Crystal & Space group & Method & Result \\
\hline
MgScZnNi & #216 & GGA-PBEsol & elastic constant C44 60.86 GPa; Drude plasma energy (mean over directions) 5.420 eV; resistivity times mean free path, ρλ (mean over directions) 9.141 10⁻¹⁶ Ω m²; Poisson's ratio (Hill average) 0.295; longitudinal speed of sound in a polycrystal 5.372 km/s; transverse speed of sound in a polycrystal 2.895 km/s \\
SrZnOTe & P63mc & MACE-MPA-0 (machine-learned potential) & elastic constant C44 15.63 GPa; Poisson's ratio (Hill average) 0.291; longitudinal speed of sound in a polycrystal 3.680 km/s; transverse speed of sound in a polycrystal 1.996 km/s; elastic Debye temperature 229.9 K \\
LuAl & #221 & r²SCAN & elastic constant C44 82.44 GPa; Poisson's ratio (Hill average) 0.259 \\
Au2Ag3 & #166 & SevenNet-l3i5 (machine-learned potential) & elastic constant C44 17.38 GPa; Poisson's ratio (Hill average) 0.420; longitudinal speed of sound in a polycrystal 3.248 km/s; transverse speed of sound in a polycrystal 1.204 km/s; elastic Debye temperature 155.2 K \\
HfZrPtS6 & #156 & PET-OMAD-S+D3(BJ) (machine-learned potential) & elastic constant C44 27.80 GPa; Poisson's ratio (Hill average) 0.228 \\
Bi3Sb2S & #164 & PET-MAD-S 1.6 (machine-learned potential) & elastic constant C44 33.97 GPa; Poisson's ratio (Hill average) 0.323; longitudinal speed of sound in a polycrystal 3.355 km/s; transverse speed of sound in a polycrystal 1.714 km/s; elastic Debye temperature 184.7 K \\
Hf2Zr2Al3 & #191 & PET-OMat-S (machine-learned potential) & elastic constant C44 66.41 GPa; Poisson's ratio (Hill average) 0.227; longitudinal speed of sound in a polycrystal 5.086 km/s; transverse speed of sound in a polycrystal 3.022 km/s; elastic Debye temperature 370.1 K \\
La3CuN & P4/mmm & PET-OMat-S (machine-learned potential) & elastic constant C44 25.51 GPa; Poisson's ratio (Hill average) 0.296; longitudinal speed of sound in a polycrystal 3.698 km/s; transverse speed of sound in a polycrystal 1.990 km/s; elastic Debye temperature 230.6 K \\
TaCu5 & #123 & EAM (force field) & elastic constant C44 81.15 GPa; Poisson's ratio (Hill average) 0.356; longitudinal speed of sound in a polycrystal 4.044 km/s; transverse speed of sound in a polycrystal 1.911 km/s; elastic Debye temperature 274.4 K \\
AsSeCl & #160 & PET-OMAD-S+D3(BJ) (machine-learned potential) & elastic constant C44 11.78 GPa; Poisson's ratio (Hill average) 0.277 \\
Cd5S2SeTe2 & #119 & PET-OMat-S+D3(BJ) (machine-learned potential) & elastic constant C44 19.73 GPa; Poisson's ratio (Hill average) 0.367; longitudinal speed of sound in a polycrystal 3.530 km/s; transverse speed of sound in a polycrystal 1.620 km/s; elastic Debye temperature 175.9 K \\
Ir5LiAl4 & P4/mmm & PET-MAD-S 1.6 (machine-learned potential) & elastic constant C44 115.7 GPa; Poisson's ratio (Hill average) 0.248; longitudinal speed of sound in a polycrystal 5.131 km/s; transverse speed of sound in a polycrystal 2.971 km/s; elastic Debye temperature 415.6 K \\